DFT results

PET-OMat-S (machine-learned potential) run on Sn3C2Ge (P63mc), -1.5% biaxial strain in the (0001) plane finished: strain-induced change in total energy = 1.831 meV atom⁻¹, mean in-plane stress (negative in compression) = -0.295 GPa
GFN1-xTB (tight binding) run on SnSi2 (P3m1), -3.6% (0001) biaxial strain, out-of-plane dimension fixed finished: strain-induced change in total energy = 30.47 meV atom⁻¹, mean in-plane stress (negative in compression) = -5.578 GPa
rigid-ion Morse (force field) run on tetragonal perovskite BaTiO3, +1.6% biaxial strain parallel to (100) (remark: doubtful) finished: strain-induced change in total energy = 4.054 meV atom⁻¹, mean in-plane stress (negative in compression) = 3.093 GPa
PET-OMat-S+D3(BJ) (machine-learned potential) run on ordered Hf0.75Zr0.25O2 (P-4m2), uniaxial strain ε = +0.5% along [100] finished: strain-induced change in total energy = 0.200 meV atom⁻¹, uniaxial tensile stress (negative in compression) = 1.185 GPa
Tersoff (force field) run on ordered Si0.5Ge0.5 (P-6m2), -1% biaxial strain parallel to (10-10) finished: strain-induced change in total energy = 2.526 meV atom⁻¹, mean in-plane stress (negative in compression) = -1.927 GPa
SevenNet-0 (machine-learned potential) run on Cs2NaFeF6 (Fm-3m), -4.5% biaxial strain in the (001) plane finished: strain-induced change in total energy = 12.16 meV atom⁻¹, mean in-plane stress (negative in compression) = -2.628 GPa
DFT (LDA) run on BaSrZrSnO6 (F-43m), +2% biaxial strain parallel to (001) finished: strain-induced change in total energy = 11.52 meV atom⁻¹, mean in-plane stress (negative in compression) = 6.706 GPa
DFT-PBE run on Zn2NBr, 2D form, biaxial in-plane strain ε = +2% finished: strain-induced change in total energy = 7.440 meV atom⁻¹, average in-plane stress σ2D (+ tensile, − compressive) = 2.131 N/m
PET-OMAD-S (machine-learned potential) run on ordered HfSn0.5Si0.5O4 (I-4m2), +1.5% biaxial strain parallel to (001) finished: strain-induced change in total energy = 5.458 meV atom⁻¹, mean in-plane stress (negative in compression) = 4.797 GPa
DFT-PBEsol run on Si6GeSn5 (P3m1), -2% biaxial strain parallel to (0001) finished: strain-induced change in total energy = 10.10 meV atom⁻¹, mean in-plane stress (negative in compression) = -3.094 GPa
DFT-PBE run on ordered Sn0.5Ge0.5Se (R-3m), +2.4% (0001) biaxial strain, out-of-plane dimension fixed finished: strain-induced change in total energy = 10.00 meV atom⁻¹, mean in-plane stress (negative in compression) = 2.582 GPa
PET-OMat-S (machine-learned potential) run on ordered Zr0.25Ti0.75Si (Cmc21), +3% biaxial strain parallel to (100) finished: strain-induced change in total energy = 20.89 meV atom⁻¹, mean in-plane stress (negative in compression) = 6.875 GPa
DFT-PBEsol run on MgNiH2 (P4/mmm), +2% biaxial strain parallel to (001) (remark: doubtful) finished: strain-induced change in total energy = 4.915 meV atom⁻¹, mean in-plane stress (negative in compression) = 5.054 GPa
DFT-PBE run on zinc blende InBi, -0.8% biaxial strain parallel to (110) finished: strain-induced change in total energy = 0.762 meV atom⁻¹, mean in-plane stress (negative in compression) = -0.402 GPa
rev-vdW-DF2 run on SnZnS2 (Pm), -4.5% biaxial strain in the (010) plane finished: strain-induced change in total energy = 17.41 meV atom⁻¹, mean in-plane stress (negative in compression) = -2.561 GPa
DFT (LDA) run on ordered SnS1.75Se0.25 (R3m), -2.4% (10-10) biaxial strain, out-of-plane dimension fixed finished: strain-induced change in total energy = 9.884 meV atom⁻¹, mean in-plane stress (negative in compression) = -2.967 GPa